Computed values

Ru₄PtNi [#6], Pm atomic arrangement by r2SCAN -> N(E) within ~0.4 eV of EF 1.123 states/eV per atom, relative energy E_rel (reference: Amm2 ordering) -7.724 meV per atom
LiLa₂NbO₆ [#14], (001)-plane biaxial strain: +2.4%, cell clamped out of plane by PBEsol -> calculated lowest direct bandgap 3.544 eV